ferroelectric orthorhombic hafnium oxide, F-on-O substitution, oxygen site having 3 hafnium neighbours, mean distance 2.10 Å, excess of spin-up over spin-down worth 1 μB at charge 0 and 0 μB at charge -1, charge 0 relaxed to a metastable form
functional: HSE06
remark: one charge is never the lowest (negative U); such barriers missed their lab check, and real ones can be far lower
classical capture barrier from the configuration-coordinate curves (electron capture at charge 0): 0.03 eV
Marcus capture barrier (electron capture at charge 0): 0.04 eV